First-principles data

formula; symmetry; case; method; remark; result
ScNi2Pt2Au; Imm2; -; BEEF-vdW; -; N(E) within ~0.4 eV of E_F 0.845 states/eV per atom
Nb3Mo3CoAl; R3; Pd substituting for Co, 1 in 4; PBEsol; -; "N(E) within ~0.4 eV of E_F 1.060 states/eV per atom; spin polarisation in the vicinity of the Fermi level -0.24 %; total spin magnetic moment of the cell 5.227 μB; largest local spin magnetic moment μ_spin 1.004 μB"
KCuH2; I-42d; -; PBEsol; -; electron band mass 0.40 m0
Pt5PdSe12; C2/m; neutral Pt vacancy (site 2 of 3), 36-atom cell, from the pure elements; r2SCAN+D3(BJ); -; formation energy E_f 3.18 eV
Rh2Ni; P-3m1; (10-10) surface, 6.8 Å film; PBEsol; -; net magnetization 0.27 μB/atom
Ti4Nb2CN5(100) slab; C2/m; 9.1 Å slab; r2SCAN+D3(BJ); -; vacuum work function 3.08 eV
NaPb2O6I; P21/c; P substituting for O (P_O) (site 1 of 3), substitution level 1/24; DD-RSH-CAM; doubtful; calculated widest DOS gap near the Fermi level E_F 2.101 eV
thortveitite-type In2Si2O7; -; Se substituting for Si (Se_Si), substitution level 1/6; PBEsol; -; "calculated widest DOS gap near the Fermi level E_F 2.348 eV; calculated E_LUMO − E_HOMO 2.348 eV"